DFT results

According to r2SCAN meta-GGA, K3SmSi2O7 (P63/mcm) has an occupation n_2p per O atom of 5.1 and an occupied O 2p band centre relative to the VBM of -2.05 eV. According to r2SCAN meta-GGA, rhombohedral Co₈Sc₃Ti (R3m) has an occupation n_3d per Sc atom of 2.0, an occupied Sc 3d band center relative to the Fermi level of -2.29 eV, an occupation n_3d per Ti atom of 2.9, an occupied Ti 3d band center relative to the Fermi level of -2.09 eV, an occupation n_3d per Co atom of 7.8 and an occupied Co 3d band center relative to the Fermi level of -2.53 eV. At the r2SCAN meta-GGA level, half-Heusler GaPtTa shows an occupation n_4p per Ga atom of 2.5 and an occupied Ga 4p band centre relative to the VBM of -2.54 eV. According to r2SCAN meta-GGA, rhombohedral GaIr₄Sc₃ (R3̄m) has an occupation n_4p per Ga atom of 2.4 and an occupied Ga 4p band center relative to the Fermi level of -4.17 eV. At the r2SCAN meta-GGA level, Ni7AlAs2Te2 (I4/mmm) shows an occupation n_3d per Ni atom of 8.9, an occupied Ni 3d band center relative to the Fermi level of -2.10 eV, an occupation n_3p per Al atom of 2.5, an occupied Al 3p band center relative to the Fermi level of -4.01 eV, an occupation n_4s per As atom of 1.7 and an occupied As 4s band center relative to the Fermi level of -11.52 eV. According to r2SCAN meta-GGA, tetragonal Ca₂Ge₃Ir₄Ti (P4̄m2) has an occupation n_3d per Ti atom of 2.8, an occupied Ti 3d band center relative to the Fermi level of -2.55 eV, an occupation n_5d per Ir atom of 8.2, an occupied Ir 5d band center relative to the Fermi level of -3.09 eV, an occupation n_4s per Ge atom of 1.5 and an occupied Ge 4s band center relative to the Fermi level of -9.68 eV. According to r2SCAN meta-GGA, YSc2SnN (P4/mmm) has an occupation n_5p per Sn atom of 3.3, an occupied Sn 5p band center relative to the Fermi level of -2.96 eV, an occupation n_2p per N atom of 4.2 and an occupied N 2p band center relative to the Fermi level of -4.51 eV. According to r2SCAN meta-GGA, Er2Au (Pnma) has an occupation n_5d per Er atom of 2.1, an occupied Er 5d band center relative to the Fermi level of -1.84 eV, an occupation n_5d per Au atom of 9.4 and an occupied Au 5d band center relative to the Fermi level of -5.25 eV. At the r2SCAN meta-GGA level, CsCl-type MgRh (Pm3̄m) shows an occupation n_4d per Rh atom of 8.9 and an occupied Rh 4d band center relative to the Fermi level of -1.72 eV. According to r2SCAN meta-GGA, trigonal AlLa₃Zn₂ (P3̄m1) has an occupation n_3p per Al atom of 2.1 and an occupied Al 3p band center relative to the Fermi level of -1.30 eV. According to r2SCAN+rVV10, monoclinic Bi₂La₆SeTe₃ (C2/m) has an occupation n_5d per La atom of 2.1, an occupation n_4f per La atom of 0.2, an occupied La 4f band center relative to the Fermi level of -1.99 eV, an occupation n_6s per Bi atom of 1.5, an occupied Bi 6s band center relative to the Fermi level of -10.94 eV and an occupation n_6p per Bi atom of 3.6. According to r2SCAN meta-GGA, rhombohedral Ga₃Ir₄Mg (R3̄m) has an occupation n_5d per Ir atom of 8.2, an occupied Ir 5d band center relative to the Fermi level of -3.16 eV, an occupation n_4s per Ga atom of 1.1, an occupied Ga 4s band center relative to the Fermi level of -8.28 eV, an occupation n_4p per Ga atom of 2.3 and an occupied Ga 4p band center relative to the Fermi level of -4.91 eV.